{"formula": "HfNiGa₂", "sg": "No. 63", "xc": "r²SCAN+rVV10", "remark": "doubtful: it includes the strain energy of another functional's geometry", "enthalpy of formation [eV atom⁻¹]": -0.60}
{"formula": "In₂GeS", "sg": "No. 31", "case": "at 6 GPa", "xc": "DFT-r2SCAN", "computed VBM–CBM gap [eV]": 0.00}
{"formula": "Hg₂Ga₃AlIn₂", "sg": "No. 71", "xc": "DFT-HSE06", "computed VBM–CBM gap [eV]": 0.00}
{"formula": "YCdAsO", "sg": "No. 129", "case": "on the lattice of YZnAsO", "xc": "DFT-HSE06", "computed VBM–CBM gap [eV]": 1.81}
{"formula": "WCu₅", "sg": "No. 189", "xc": "DFT-PBEsol", "average volume per atom [Å³/atom]": 12.2}
{"formula": "Al₇P₂Bi₃Sb₂", "sg": "No. 8", "xc": "DFT-HSE06", "computed VBM–CBM gap [eV]": 0.74}
{"formula": "MnIn", "sg": "P4/mmm", "xc": "DFT-r2SCAN", "average volume per atom [Å³/atom]": 18.5}
{"formula": "Sr₂Au₂CoO₂Se₂", "sg": "No. 139", "xc": "r²SCAN-L", "remark": "doubtful: it includes the strain energy of another functional's geometry", "enthalpy of formation [eV atom⁻¹]": -1.29}
{"formula": "ZrW₂TiC₄", "sg": "No. 12", "xc": "DFT-PBEsol", "enthalpy of formation [eV atom⁻¹]": -0.49}
{"formula": "Pt₂Ni₂AgRu₃", "sg": "No. 107", "xc": "DFT-r2SCAN", "DOS within ~0.4 eV of EF [states/eV per atom]": 1.490}
{"formula": "La₄PSe₃", "sg": "No. 139", "case": "+2.25% biaxial strain in the (001) plane, other dimensions held", "xc": "PET-MAD-S 1.6 (machine-learned potential)", "energy relative to the unstrained structure [meV/atom]": 15.97, "mean in-plane stress (negative in compression) [GPa]": 3.806}
{"formula": "Mo₄Co₂CuNi", "sg": "No. 25", "xc": "DFT-PBEsol", "average volume per atom [Å³/atom]": 12.7}